Zr5VRu4(110) slab (space group P4/mmm), film 4.6 angstroms in thickness by MACE-MPA-0 (machine-learned potential) (remark: not the ground state) => surface energy 1.7 J/m²
calcium metagermanate(001) slab (space group C2/c), film 8.0 angstroms in thickness by HSE06 hybrid DFT => surface energy 1.0 J/m²
PtZn3(100) slab (space group I4/mmm), film 9.5 angstroms in thickness by AM05 (remark: doubtful: it includes the strain energy of another functional's geometry) => surface energy 1.9 J/m²
Zr2PdAl2(100) slab (space group P4/mbm), film 19.4 angstroms in thickness by HSE12 (remark: doubtful: it includes the strain energy of another functional's geometry) => surface energy 2.1 J/m²
cesium lead bromide(100) slab (space group Cmcm), film 4.5 angstroms in thickness by DFT (PBEsol) => surface energy 0.1 J/m²
NbMo2(001) slab (space group I4/mmm), film 4.8 angstroms in thickness by PET-OMat-S (machine-learned potential) => surface energy 3.4 J/m²
MnPdAl2(110) slab (space group P4/mmm), film 8.0 angstroms in thickness by TM (remark: doubtful: it includes the strain energy of another functional's geometry) => surface energy 2.1 J/m²
ScHfP2 (space group R-3m), (10-10) surface, 6.4 Å film by HSE06 hybrid DFT (remark: doubtful: it includes the strain energy of another functional's geometry) => surface energy 2.2 J/m²
Zr3SnN(100) slab (space group Cmcm), film 3.4 angstroms in thickness by DFT (PBEsol) => surface energy 1.9 J/m²
HgZnS2 (space group Cm), (010) surface, 9.8 Å film by r²SCAN+SOC (remark: doubtful: it includes the strain energy of another functional's geometry) => surface energy 0.4 J/m²
Hf4IrAu(110) slab (space group P4/mmm), film 9.1 angstroms in thickness by DFT (PBEsol) => surface energy 2.0 J/m²
Au2SnBi2(010) slab (space group P2_1/m), film 6.5 angstroms in thickness by r²SCAN+SOC (remark: doubtful: it includes the strain energy of another functional's geometry) => surface energy 0.4 J/m²
RhCo3(0001) slab (space group P6_3/mmc), film 8.1 angstroms in thickness by MACE-MPA-0 (machine-learned potential) => surface energy 2.1 J/m²
Fe6CoPd5(001) slab (space group Immm), film 5.6 angstroms in thickness by PET-OMat-S (machine-learned potential) => surface energy 1.8 J/m²
CsLaTe2(11-20) slab (space group R3m), film 9.3 angstroms in thickness by HISS (remark: doubtful: it includes the strain energy of another functional's geometry) => surface energy 0.4 J/m²
cobalt chromate(110) slab (space group Cmcm), film 8.9 angstroms in thickness by r2SCAN meta-GGA => surface energy 1.6 J/m²